compound  symmetry  method  remark  energy relative to the composition-weighted average of KNaLi2Be4P4 and KNaLi2Be4Sb4 in their C2/m forms [meV/atom]
monoclinic Be4Li2NaKSbP3  Cm  DFT (r2SCAN)  doubtful: the cell and its end members may not have kept one structure  43.53